Nb (space group No. 229), freestanding 1.17 nm thick membrane with (110) surface orientation, made, slab of 5 atomic layers, ordered F adlayer (6.4 atoms/nm²) on the top surface | DFT-r2SCAN (remark: not checked against measurements) | [E(slab + n F) − E(slab) − (n/2) E(F2)]/n without ZPE: -4.93 eV
NbAs (space group I41md), free-standing 2.95 nm thick (001) film, 20 atomic layers, unlike faces with the top one Nb-terminated, with 8.3 F atoms/nm² adsorbed in an ordered layer on the top face | DFT-r2SCAN (remark: not checked against measurements; for the clean film: magnetic here, unlike the bulk, perhaps spuriously) | [E(slab + n F) − E(slab) − (n/2) E(F2)]/n without ZPE: -4.64 eV